C<sub>8</sub>H<sub>24</sub>AlGe<sub>2</sub>P [P-1] by HSE06 → calculated least direct gap 5.04 eV, calculated band gap with spin-orbit coupling 4.93 eV
KCuPaTe3 [Cmcm] by HSE06 → calculated least direct gap 1.84 eV
Po2Se [P63mc] by HSE06 → calculated least direct gap 0.99 eV, calculated band gap with spin-orbit coupling 0.00 eV
Ce2CdN2Te2 [P42/nmc] by HSE06 → calculated least direct gap 1.31 eV, calculated band gap with spin-orbit coupling 0.99 eV, calculated least direct gap with spin-orbit coupling 0.99 eV
Hg<sub>3</sub>Te<sub>2</sub>I<sub>2</sub> [C2/c] by HSE06 → calculated least direct gap 2.24 eV, calculated band gap with spin-orbit coupling 1.95 eV, calculated least direct gap with spin-orbit coupling 1.95 eV; vs lab value: band gap = 1.93 eV (direct), band gap = 2.1 eV (monoclinic)
C<sub>13</sub>H<sub>10</sub>FNO [P-1] by r2SCAN+rVV10 → calculated least direct gap 3.37 eV
C<sub>11</sub>H<sub>8</sub>N<sub>4</sub> [P2<sub>1</sub>/m] by r2SCAN+rVV10 → calculated least direct gap 1.42 eV
FeGeO<sub>3</sub> clinopyroxene [C2/c] by HSE06 → calculated least direct gap 1.73 eV
SrCd(SO4)2 [P-3] by HSE06 → calculated least direct gap 6.61 eV, calculated band gap with spin-orbit coupling 6.35 eV
BaAg<sub>2</sub>TiS<sub>4</sub> [I222] by HSE06 → calculated least direct gap 1.26 eV, calculated band gap with spin-orbit coupling 1.26 eV
BaTe [P63/mmc] by HSE06 → calculated least direct gap 2.35 eV, calculated band gap with spin-orbit coupling 1.90 eV, calculated least direct gap with spin-orbit coupling 2.21 eV
Na2CaMgBi2 [Pmc21] by r2SCAN+rVV10 → calculated least direct gap 0.61 eV, calculated band gap with spin-orbit coupling 0.17 eV